With B3LYP-D4/C-PCM, we obtain for the second transition state in the aqueous cleavage of the Hf-O bond of Hf(OH)3-OAl(OH)2(H2O) (a cluster model of doped or mixed HfO2) by F⁻ (3 further explicit waters, etchant at 1 mol/L, a path on which the metal first binds the new group; at this point: Hf-O breaks) a Hf–O distance to the leaving group of 2.893 Å.
With B3LYP-D4/C-PCM, we obtain for TS2 (aqueous Hf–O cleavage by HF2⁻, Hf(OH)3-OHf(OH)3 cluster model of HfO2) (3 further explicit waters, etchant at 1 mol/L, a path on which the metal first binds the new group; at this point: Hf-F forms) a Hf–O distance to the leaving group of 2.183 Å, a modulus of the imaginary frequency ω_i of 106 cm⁻¹, a forming Hf–F bond distance of 2.841 Å and an angle between the forming bond and the leaving-group bond of 59 °.
With B3LYP-D4/C-PCM, we obtain for the second transition state in the aqueous cleavage of the Hf-O bond of HfF3-OSi(OH)3 (a cluster model of a silicate of Hf) by HCl (3 further explicit waters, etchant at 1 mol/L, its parts already together, a path on which the metal first binds the new group; at this point: H transfer) a Hf–O distance to the leaving group of 2.175 Å and a modulus of the imaginary frequency ω_i of 416 cm⁻¹.
With B3LYP-D4/C-PCM, we obtain for the second intermediate in the aqueous cleavage of the Hf-O bond of Hf(OSiH3)2(OH)-OSiH3 (a cluster model of a silicate of Hf) by F⁻ (3 further explicit waters, etchant at 1 mol/L, a path on which the metal first binds the new group; at this point: with the bond whole and a new group other than water on the metal) a Hf–O distance to the leaving group of 2.327 Å, a new Hf–F bond length of 2.039 Å and a ∠(new bond, bond to LG) of 83 °.
With B3LYP-D4/C-PCM, we obtain for the third transition state in the aqueous cleavage of the Hf-O bond of Hf(OH)3-OY(OH)2(H2O) (a cluster model of doped or mixed HfO2) by H2O2 (keeping its O-O bond) (3 further explicit waters, etchant at 1 mol/L, a path on which the metal first binds the new group; at this point: Hf-O breaks) a Hf–O distance to the leaving group of 3.215 Å and a modulus of the imaginary frequency ω_i of 64 cm⁻¹.
With ωB97X-D3(BJ), we obtain for the gas-phase protolysis Hf(N(CH3)2)4 + CH3OH → Hf(N(CH3)2)3(CH3O) + HN(CH3)2 a r_Hf–O (new bond in product 1) of 1.95 Å, a Hf–O Mayer bond order in the first product (new bond) of 1.00, a Hirshfeld stockholder charge on the first product's hafnium atom of 0.73 e, a distance between the newly bonded H and N atoms in the second product of 1.01 Å and a Mayer bond order of the second product's new hydrogen–nitrogen bond of 0.98.